Calculated properties

pristine AlN(10-10), etch step CF3I(g) → CF2 (on 1 Al) + F (on 1 Al) + I (on 1 Al), where the CF2 is held only through its F, with no bond from its C to the surface (CF3I breaking its C-I bond), 0.93 nm² surface cell by r²SCAN+rVV10 (remark: charges from the smooth valence density) → net Bader charge on the Al atom involved in the reaction at the transition state 2.32 e, net Bader charge on the N atom involved in the reaction at the transition state -2.10 e, net Bader charge on the C atom involved in the reaction at the transition state 1.68 e, net Bader charge on the I atom involved in the reaction at the transition state -0.02 e
a-Al2O3 with an areal fluorine density of 7.2×10¹⁴ cm⁻², ligand transfer F* + GeCl4 → Cl* + GeFCl3, which hands Cl to a top Al atom (originally bonded to 2 O and 2 F), 1.11 nm² surface cell by r²SCAN+rVV10 (remark: one patch of a glass that a learned potential made; the surface is metastable, as it has a lower form) → Bader charge of the reacting Al at the TS 2.59 e, Bader charge of the reacting F at the TS -0.79 e, Bader charge of the reacting Ge at the TS 2.09 e, Bader charge of the reacting Cl at the TS -0.74 e